First-principles data

MS2 run on cubic intermetallic Sc2AlHg (Fm-3m) finished: ΔH_f = -0.48 eV/atom
DFT (PBEsol) run on tetragonal intermetallic Fe2Ga (I4/mcm) finished: ΔH_f = 0.10 eV/atom
DFT (PBEsol) run on cubic barium strontium gold phosphide BaSrAuP (F-43m) finished: ΔH_f = -0.87 eV/atom
TPSS run on TaAu (Pmmn) (remark: doubtful: it includes the strain energy of another functional's geometry) finished: ΔH_f = -0.09 eV/atom